We ran r2SCAN+rVV10 on the band of the bend of OH bonded to two Al and Zn (the 3rd highest in wavenumber of 3 such; 2 modes per cell) at the reacting site after the step O-SiMe3* + ZnEt2 → O-ZnEt* + SiMe3Et (earlier: SiMe3(NMe2) binds at O-H and loses NMe2 as HNMe2) on hydroxylated (0001) surface of α-Al₂O₃ at a bridging OH coverage of 15.3 nm⁻² (1.4 nm² cell) (remark: such values missed their lab check in r2SCAN+rVV10; the product may have lower forms) and found that its lowest harmonic frequency in the band is 874 cm^-1, its harmonic wavenumber of the highest mode in the band is 884 cm^-1, its ω_harm for an E-field along the surface normal is 874 cm^-1 and its ν̃_harm for in-plane polarised light is 884 cm^-1.
We ran HSE on the Y-Y pair (YZr–YZr) in ordered Hf₀.₅Zr₀.₅O₂ (Pc) (an ordered alloy, in its lowest form at each charge) (remark: not checked against measurements) and found that its relaxation volume ΔV_rel of the 0 charge state is 16.8 Å3, its rate of change of formation energy with (001) in-plane biaxial tensile strain at charge 0 is -266 meV/% and its strain coefficient of the formation energy for uniaxial stress along [100], tension positive, charge state q = 0 is 0 meV/%.
When a Cl atom (in Cl2Mo; bonded to Mo, and to 3 Ta of the surface) of reacted MoCl5 (split into Cl2Mo (on Ta) and 3 × Cl (on Ta)) on bare θ-TaN(0001), ending in Ta (coverage 1.12 per nm²) is calculated with PBEsol ΔSCF on r2SCAN+rVV10 geometries (remark: its lab check passed, but had no case like this; the surface is metastable, as it has a lower form; other products may be lower), the Cl 2p3/2 core-level binding energy relative to E_F (calibrated against one experimental peak) is 200.76 eV.
When the transition state of the gas-phase insertion TaH3Cp2 + SiF2 → TaH2(SiHF2)Cp2 (singlet path) is calculated with ωB97X-D3(BJ), the unsigned imaginary frequency ν_i is 163 cm^-1 and the Hirshfeld partial charge summed over the first reactant's atoms is 0.28 e.
When an O atom (neighbours In at 2.01 Å (which has 5 O), In at 2.11 Å (5 O), In at 2.19 Å (5 O); 2.63 Å from the defect) at an O vacancy (charge +2; the missing O was bonded to 3 In and 1 Ga; nearest metals In at 2.3 Å, In at 2.4 Å, Ga at 2.4 Å, In at 2.5 Å and Ga at 3.7 Å) in amorphous mixed oxide of indium, gallium and zinc in the atomic proportions 3:2:1 is calculated with r2SCAN with half a core hole (remark: such values missed their lab check; a learned potential made the glass), the shift in the O K-edge absorption threshold with respect to the same atom without the defect is -1.36 eV and the defect-induced shift of the same atom's O K-edge absorption centroid is -0.32 eV.
When the Ga-Ga pair (GaSi–GaSi) in diamond cubic Si (Fd3̄m) (net spin 1 μB at charge -1 and 0 μB at charge -2) is calculated with HISS + one-dimensional multiphonon theory with HSE06 coupling (remark: the pair isn't bound at some charges; from an extrapolated curve; other routes probably dominate; such values missed their lab check badly, and real capture can be far faster), the hole capture cross-section σ_p at 300 K via direct multiphonon emission, defect charge q = -2 before capture is 4.1e-24 cm².
When an N vacancy near the SiO₂/polar-GaN interfaces (5.9 Å into the GaN from interface 2, the N face, (000-1), of GaN against SiO2, at a site bonded to 4 Ga) is calculated with HISS (remark: one site in one model; a metastable level in HSE06; the same calculation in HSE06 missed its lab check), the +2/+1 CTL relative to the GaN VBM is 0.83 eV.
When an F atom (bonded to C; one of 7 alike) of intact adsorbed octafluorocyclobutane on bare C54-TiSi2(001) (coverage 0.64 per nm²) is calculated with PBEsol ΔSCF on r2SCAN+rVV10 geometries (remark: its lab check passed, but had no case like this; the thin slab distorts; the surface is metastable, as it has a lower form; at best metastable, as a reacted form is lower; a charge-transfer final state, so the main line may lie higher), the F 1s core-level binding energy relative to E_F (calibrated against one experimental peak) is 688.70 eV.
We ran HSE06 ΔSCF on r2SCAN+rVV10 geometries on a Sb atom (in C4H12N2Sb; bonded to 2 N, and to N of the surface) of the adsorbed product of the step N-H* + Sb(NMe2)3 → N-Sb(NMe2)2* + HNMe2 on NH₂- and NH-covered beta-phase Si₃N₄(0001) (6.0 and 6.0 per nm², respectively) (coverage 0.67 per nm²) (remark: not checked against measurements; the product may have lower forms; less sure, as electrons probably drifted into a level that the hole pulls down) and found that its core-level Sb 3d5/2 binding-energy shift (relative to Sb bonded to 3 N in gaseous Sb(NMe2)3) is -1.18 eV.
We ran G0W0@ωB97X-D3(BJ)//ωB97X-D3(BJ) on gaseous GaMe(vinyl) (name: methyl(vinyl)gallium) (remark: not checked against measurements) and found that its binding energy of the occupied level numbered 7 from the HOMO, degenerate sets counted once is 14.0 eV, its binding energy of the occupied level numbered 8 from the HOMO, degenerate sets counted once is 14.2 eV, its binding energy of the occupied level numbered 9 from the HOMO, degenerate sets counted once is 15.8 eV, its binding energy of the occupied level numbered 10 from the HOMO, degenerate sets counted once is 18.8 eV, its binding energy of the occupied level numbered 11 from the HOMO, degenerate sets counted once is 22.0 eV and its binding energy of the occupied level numbered 12 from the HOMO, degenerate sets counted once is 24.1 eV.
When the initially clean SrO-terminated tetragonal SrTiO₃(001) slab with 0.8 HF per square nanometre adsorbed (1.21 nm² cell) is calculated with r2SCAN+rVV10 (remark: from a provisional projection), the F-Sr ICOHP (avg.), added F attached to 2 Sr is -0.92 eV and the mean ICOBI per F–Sr bond, added F with 2 Sr neighbours is 0.11.
We ran r²SCAN on P on Ge's site next to interstitial O in diamond-cubic Ge (Fd-3m) (at the measured lattice, charge +1, Cs symmetry, local vibrational mode: the highest of 4, shared by the defect's O and P) and found that its kinetic energy distribution (KED) fraction for the O atom in the defect is 0.76, its kinetic energy distribution (KED) fraction for the P atom in the defect is 0.23 and its angular deviation from ⟨111⟩ of the motion of the oxygen atom in the defect is 7 degrees.